Formula; Space group; Case; Method; Remark; Calculated bandgap [eV]
Cd₃PbSe₂S₂; Pmm2; -; HSE06 hybrid DFT; -; 1.75
PtNiO₃; R-3; -; r2SCAN meta-GGA; not the ground state; 1.55
AgSCO₃F₃; R-3; 2D sheet, 2-layer stack; HSE06+D3(BJ); -; 4.71
Mg2ZrTiO6; R3; -; B3LYP; -; 5.39
Ga₅AgCa₂; Cmcm; -; HSE06 hybrid DFT; -; 0.00
Ga4Se3S; C2/m; sheet, 1 layer; HISS+SOC; -; 3.29
AuPd₂Si₄ (11-20); R-3m; d_slab = 9.7 Å; PBEsol+DMFT; -; 0.00
ZnCo₂Sc₂; Immm; -; vdW-DF2; -; 0.00